pristine Ru(0001), tris(tert-butoxy)(hydroxy)silane adsorbed, surface cell area 1.01 nm² / rev-vdW-DF2//r2SCAN+rVV10 (remark: this method missed its lab check on desorption; crowded by its periodic images) / E<sub>ads</sub> of the molecule (negative = bound): -1.39 eV
a-InGaZnO<sub>4</sub> (cooling rate 270 K/ps), O atom (bonded to 1 In, 2 Ga and 1 Zn; to 1 In, 1 Ga and 1 Zn without the defect; 3.20 Å from the defect) at an O vacancy (charge 0; the missing O was bonded to 1 In, 1 Ga and 2 Zn; nearest metals Zn at 1.7 Å, Zn at 1.7 Å, Ga at 1.7 Å, In at 2.4 Å and In at 3.4 Å) / HSE06 on r2SCAN geometries (remark: such values missed their lab check; a learned potential made the glass; includes a lasting rearrangement of the glass) / ¹⁷O C_Q: 2.87 MHz
TaSi<sub>2</sub> film grown by thermal ALD from sequential TaBr<sub>5</sub> and SiH<sub>3</sub>N(CH<sub>3</sub>)<sub>2</sub> exposures, in that order, on Si-terminated TaSi<sub>2</sub>(10-12), doses: 10 Pa for 2 s then 100 Pa for 10 s, with 5 s purges / a mean-field microkinetic model on r2SCAN+rVV10//rev-vdW-DF2 (worse than guessing on published processes) (remark: this model missed its lab check; some by-products' volatility is assumed; saturation is unsure, as dense layers rebuild the surface; no growth of TaSi2, with solid Si3N4 favoured; that may be false, as this functional puts deposition too far uphill) / net number of Si atoms deposited per unit area per cycle at 200 °C: 0.00 atoms/nm² / net number of Ta atoms deposited per unit area per cycle at 200 °C: 0.00 atoms/nm²
Si substituting for Co at the coincidence interface of B20 CoSi(001) with Ti(0001), most stable site, one antisite atom per 1.15 nm², matched at 6:15 surface cells, rotated by 0°, Ti strained by 3.4% and -0.5% / r²SCAN (remark: an idealized interface, with no sites tried inside the Ti; the partner has distorted; a lower, rearranged form isn't counted; may not be fully relaxed; the host has moments that may be an artifact; the interface was relaxed in a higher electronic state) / shortest Si-Si bond length at the antisite atom: 2.39 Å / shortest Si-Co bond length at the antisite atom: 2.42 Å / shortest Si-Ti bond length at the antisite atom: 2.52 Å / Voronoi atomic volume of the antisite Si atom: 12.5 Å³
orthorhombic Hf0.5Zr0.5O2 between TiN(111) electrodes, Ti atom (bonded to 6 N at 2.11 to 2.14 Å; 2.4 Å into the electrode from the electrode's outer plane that the polarization points towards) in a stack / r2SCAN ΔSCF (remark: atoms' shifts narrowly missed their lab check; one small model of the interface; the stack's own moments are left out) / titanium 2p3/2 photoelectron binding energy E<sub>b</sub> below the Fermi level, calibrated to one experimental reference line: 455.14 eV / Ti 2p core-level shift (CLS) with respect to the mean line inside the electrode: 0.02 eV
wurtzite-structure AlN containing 12.5 at.% beryllium and 12.5 at.% tin relative to total cations, σ = 0, single SQS configuration, Al<sub>36</sub>Be<sub>6</sub>Sn<sub>6</sub>N<sub>48</sub> / GGA-PBEsol / c-axis longitudinal acoustic velocity with piezoelectric stiffening: 9.43 km/s
F substituting for O at a (11-20)-oriented 180° domain wall in R3c LiNbO<sub>3</sub>, Y wall, defect charge +1 e, site (0.625, 0.875, 0.25) of the paraelectric rhombohedral parent cell, A<sub>wall</sub> = 82 Å² per defect / r2SCAN on r2SCAN+rVV10 geometries (remark: not checked against measurements; uncorrected for its images' field, which can attract the wall) / defect binding energy at the domain wall, where positive values favor binding: 0.213 eV / energy difference between the two domains (absolute value): 0.020 eV
an isolated pair of neutral Ar and Sb atoms, lowest electronic state found, relative to the separate atoms / scalar-relativistic Hartree-Fock (remark: not checked against measurements) / interaction energy at a separation of 1.2 Å: 80.84 eV / interaction energy at a separation of 1.3 Å: 56.57 eV / interaction energy at a separation of 1.4 Å: 39.51 eV / interaction energy at a separation of 1.5 Å: 27.67 eV / interaction energy at a separation of 1.6 Å: 19.55 eV / interaction energy at a separation of 1.8 Å: 10.23 eV